With r²SCAN, we obtain for Hf2Zr2Al3 (P6/mmm) (+1% biaxial strain in the (0001) plane) a volume of 20 Å^3/atom.